DFT results

| Compound | Space group | System | Method | Remark | Result |
|---|---|---|---|---|---|
| monoclinic Al2InP3 | Cc | - | LDA | - | hole mass (harmonic mean over directions) 0.286 m_e |
| tetragonal Ga2TeSe4 | I4/m | - | PBEsol+D3(BJ) | - | hole mass (harmonic mean over directions) 0.801 m_e; shear modulus (Hill average) 26.31 GPa; Young's modulus (Hill average) 62.58 GPa; elastic constant C11 73.68 GPa; elastic constant C12 7.40 GPa; elastic constant C13 12.08 GPa |
| monoclinic Ge8Se2TeS5 | Cm | - | LDA | doubtful: the gap is so narrow that the bands may be inverted | hole mass (harmonic mean over directions) 0.210 m_e |
| Zn2SiGeP4 | I-4 | - | HSE12s | - | hole mass (harmonic mean over directions) 0.306 m_e; shear modulus (Hill average) 56.60 GPa; Young's modulus (Hill average) 140.1 GPa; highest zone-centre vibration of the computed cell 487.9 cm⁻¹; energy of mixing from ZnSiP2 and ZnGeP2 in the I-42d structure 0.291 meV/atom; Poisson's ratio (Hill average) 0.237 |
| orthorhombic SnZnAg2S4 | Pmc21 | - | r2SCAN | - | hole mass (harmonic mean over directions) 0.487 m_e |
| monoclinic MoW3S8 | Pm | two-dimensional crystal, 2L | rev-vdW-DF2 | - | hole mass (harmonic mean over directions) 1.055 m_e |
| TeSe2 | C2 | sheet, 5 layers | r2SCAN+D3(BJ) | - | hole mass (harmonic mean over directions) 0.332 m_e |
| tetragonal Ag2MgGeS4 | I-4 | - | HSE06 | doubtful | hole mass (harmonic mean over directions) 0.872 m_e |
| monoclinic Hf2Sr3BaSe8 | Pm | - | PBEsol | - | hole mass (harmonic mean over directions) 1.146 m_e |
| hexagonal Y2CS | P63/mmc | - | r2SCAN | - | hole mass (harmonic mean over directions) 0.394 m_e |
| orthorhombic HgP2 | Pna21 | - | PBEsol | - | hole mass (harmonic mean over directions) 0.422 m_e; shear modulus (Hill average) 32.51 GPa; Young's modulus (Hill average) 83.74 GPa; Poisson's ratio (Hill average) 0.288; longitudinal speed of sound in a polycrystal 4.116 km/s |
| orthorhombic BiSbTe3 | Pmn21 | two-dimensional crystal, 2L | r2SCAN+D4 | - | hole mass (harmonic mean over directions) 0.570 m_e |
| triclinic Ta2Mg2O7 | P-1 | - | TASK | doubtful | hole mass (harmonic mean over directions) 2.673 m_e |
| tetragonal Bi3Ag4SbO4S4 | I4mm | - | OFR2 | - | hole mass (harmonic mean over directions) 0.479 m_e |
| monoclinic Ni5Nb3Sb5 | C2 | - | PBEsol | - | hole mass (harmonic mean over directions) 0.913 m_e; shear modulus (Hill average) 62.12 GPa; Young's modulus (Hill average) 160.3 GPa; Poisson's ratio (Hill average) 0.290; longitudinal speed of sound in a polycrystal 5.172 km/s |
| orthorhombic SnBa2TeS6 | Pmn21 | - | r2SCAN | - | hole mass (harmonic mean over directions) 0.835 m_e; median energy of the optical transitions 4.393 eV |